Calculated properties

compound & case & theory & remark & electronic reaction energy ΔE_r [eV] & Gibbs reaction energy at 200 °C, all gases at 1 bar each [eV] & Gibbs reaction energy at 300 °C, all gases at 1 bar each [eV] & Gibbs reaction energy at 400 °C, all gases at 1 bar each [eV] \\
\hline
reaction Mo(N(CH3)2)4(g) + 3 CH3CH2OH(g) → Mo(s) + HN(CH3)2(g) + 3 CH3CHO(g) + 3/2 C2H2(g) + 3 HCN(g) + 17/2 H2(g) & - & RPBE//rev-vdW-DF2 & this method missed its lab check, putting depositions too far uphill & 9.99 & -0.93 & -2.74 & -4.56 \\
the reaction NiCp(NO)(g) + 2 SiH3Cl(g) → NiSi2(s) + 5/2 C2H2(g) + 2 H2(g) + NO(g) + 2 HCl(g) & - & rev-vdW-DF2 & this method missed its lab check, putting depositions too far uphill & 6.36 & 3.03 & 2.41 & 1.79 \\
reaction Ru(tmm)(CO)3(g) + 4 NH3(g) → Ru(s) + 4 HCN(g) + 3 CO(g) + 7 H2(g) & tmm: trimethylenemethane & optB88-vdW//rev-vdW-DF2 & this method missed its lab check, putting depositions too far uphill & 10.34 & 2.76 & 1.54 & 0.31 \\
reaction 9 RhSi(s) + Si3H8(g) → 3 Rh3Si4(s) + 4 H2(g) & - & r2SCAN+rVV10//rev-vdW-DF2 & not checked against measurements & -0.96 & -2.40 & -2.66 & -2.93 \\
reaction 2 Ta(CH3O)5(g) + 11 [Al(CH3)2Cl]2(g) → Ta2Al(s) + 10 Al(CH3O)(CH3)2(g) + 11 Al(CH3)Cl2(g) + 13 CH3(g) & - & optB88-vdW//rev-vdW-DF2 & this method missed its lab check, putting depositions too far uphill & 38.25 & 19.69 & 16.25 & 12.84 \\
reaction Ir(cod)Cp(g) + 26 H2O(g) → Ir(s) + 13 CO2(g) + 69/2 H2(g) & cod: 1,5-cyclooctadiene & rev-vdW-DF2 & this method missed its lab check, putting depositions too far uphill & 11.45 & -5.30 & -7.52 & -9.83 \\
the reaction Ta(N(CH3)2)5(g) + 3/2 [AlH(CH3)2]3(g) → Al3Ta(s) + 3/2 Al(CH3)3(g) + 5 CH3NCH2(g) + 5/2 H2(g) + 9/2 CH4(g) & - & RPBE//rev-vdW-DF2 & this method missed its lab check, putting depositions too far uphill & 2.10 & -5.79 & -7.28 & -8.75 \\
reaction 3 AlH3(N(CH3)3)(g) + Ni(CO)4(g) → NiAl3(s) + 3 N(CH3)3(g) + 4 CO(g) + 9/2 H2(g) & - & RPBE//rev-vdW-DF2 & this method missed its lab check, putting depositions too far uphill & 0.45 & -4.37 & -5.30 & -6.22 \\
the reaction NiCp(NO)(g) + SiH2Cl2(g) → NiSi(s) + 2/3 CpH(g) + 1/3 C2H2(g) + CO(g) + 1/6 H2(g) + 1/2 N2(g) + 2 HCl(g) & - & optB88-vdW//rev-vdW-DF2 & this method missed its lab check, putting depositions too far uphill & 0.35 & -1.64 & -2.01 & -2.38 \\
the reaction TiCpCl3(g) + 4 Al(CH3)3(g) + 13/2 H2(g) → Al3Ti(s) + AlCl3(g) + CpH(g) + 12 CH4(g) & - & r2SCAN+rVV10//rev-vdW-DF2 & this method missed its lab check, putting depositions too far uphill & -8.41 & -7.77 & -7.85 & -7.88 \\
the reaction Rh(acac)3(g) + AlCl3(g) + 12 H2(g) → RhAl(s) + 15/2 C2H4(g) + 3 HCl(g) + 6 H2O(g) & acac: acetylacetonate & r2SCAN+rVV10//rev-vdW-DF2 & this method missed its lab check, putting depositions too far uphill & 1.79 & -0.34 & -1.03 & -1.69 \\
reaction Rh(acac)(CO)2(g) + 27/2 O3(g) → Rh(s) + 7 CO2(g) + 27/2 O2(g) + 7/2 H2O(g) & acac: acetylacetonate & optB88-vdW//rev-vdW-DF2 & this method missed its lab check, putting depositions too far uphill & -46.86 & -52.97 & -54.28 & -55.56 \\
reaction 2 Ir(acac)3(g) + 9 Al(N(CH3)2)3(g) → Ir2Al9(s) + 15 CH3NCH2(g) + 12 C2H4(g) + 12 HCN(g) + 12 CO(g) + 45/2 H2(g) + 6 CH4(g) & acac: acetylacetonate & RPBE//rev-vdW-DF2 & this method missed its lab check, putting depositions too far uphill & 45.76 & -12.10 & -22.29 & -32.47 \\
reaction Co(CO)₄(gas) + 2/3 Si₃H₈(gas) ⟶ CoSi₂(solid) + 4 CO(gas) + 8/3 H₂(gas) & - & optB88-vdW//rev-vdW-DF2 & this method missed its lab check, putting depositions too far uphill & 0.71 & -2.32 & -2.88 & -3.45 \\
reaction Pt(CH3)2(cod)(g) + 1/3 Si3H8(g) → PtSi(s) + 5 C2H2(g) + 16/3 H2(g) & cod: 1,5-cyclooctadiene & rev-vdW-DF2 & this method missed its lab check, putting depositions too far uphill & 11.04 & 3.53 & 2.24 & 0.93 \\
the reaction CoH(PF3)4(g) + 1/2 Si2Cl6(g) + H2(g) → CoSi(s) + 4 PF3(g) + 3 HCl(g) & - & rev-vdW-DF2 & this method missed its lab check, putting depositions too far uphill & 3.07 & -0.56 & -1.25 & -1.93 \\
reaction Co(Me-amd)2(g) + Al(N(CH3)2)3(g) → CoAl(s) + 3 CH3NCH2(g) + 2 CH3CN(g) + C2H4(g) + 2 HCN(g) + 9/2 H2(g) & Me-amd: N,N'-dimethylacetamidinate & rev-vdW-DF2 & this method missed its lab check, putting depositions too far uphill & 8.08 & -0.53 & -2.01 & -3.50 \\
reaction 4 Ir(acac)3(g) + 5 SiHCl3(g) + 23 H2(g) → Ir4Si5(s) + 12 CH3CHCH2(g) + 12 CH2CO(g) + 15 HCl(g) + 12 H2O(g) & acac: acetylacetonate & r2SCAN+rVV10//rev-vdW-DF2 & this method missed its lab check, putting depositions too far uphill & 17.65 & 0.05 & -3.78 & -7.51 \\
the reaction Ti(CH3CH(CH3)O)4(g) + Si2Cl6(g) + H2(g) → TiSi2(s) + 4 CH3C(CH3)O(g) + 6 HCl(g) & - & RPBE//rev-vdW-DF2 & this method missed its lab check, putting depositions too far uphill & 8.40 & 2.50 & 1.42 & 0.34 \\
reaction Ni(iPr-amd)2(g) → Ni(s) + 2 CH3CH(CH3)NCHCH3(g) + 2 CH3CN(g) + C2H4(g) + H2(g) & iPr-amd: N,N'-diisopropylacetamidinate & r2SCAN+rVV10//rev-vdW-DF2 & this method missed its lab check, putting depositions too far uphill & 3.69 & -0.92 & -1.76 & -2.58 \\
the reaction 2/3 Ru3(CO)12(g) + 6 SiH2I2(g) → Ru2Si3(s) + 3 SiI4(g) + 8 CO(g) + 6 H2(g) & - & optB88-vdW//rev-vdW-DF2 & this method missed its lab check, putting depositions too far uphill & 3.22 & -3.41 & -4.66 & -5.89 \\
the reaction 7/6 [Al(N(CH3)2)3]2(g) + TiBr4(g) → TiAl(s) + 4/3 AlBr3(g) + 7/2 HN(CH3)2(g) + 7/2 CH3NCH2(g) & - & r2SCAN+rVV10//rev-vdW-DF2 & this method missed its lab check, putting depositions too far uphill & 8.81 & 3.35 & 2.31 & 1.27 \\
reaction TaI₅(g) + 13/4 SiH₄(g) → TaSi₂(s) + 5/4 SiI₄(g) + 13/2 H₂(g) & - & RPBE//rev-vdW-DF2 & this method missed its lab check, putting depositions too far uphill & -1.10 & -2.94 & -3.28 & -3.63 \\
reaction TiSi(s) + SiH4(g) → TiSi2(s) + 2 H2(g) & - & rev-vdW-DF2 & not checked against measurements & -0.32 & -0.86 & -0.96 & -1.06 \\